{"formula": "AgCu3O2", "sg": "R-3m", "xc": "DFT (PBEsol)", "calculated smallest valence-to-conduction band gap at the same k-point [eV]": 0.774}
{"formula": "TlCl", "sg": "F-43m", "xc": "GW (G0W0@PBE)", "calculated smallest valence-to-conduction band gap at the same k-point [eV]": 5.291, "lab value": "TlCl (CsCl structure, Pm-3m): smallest direct gap 3.41 eV (4.2 K, X6+ to X6-)"}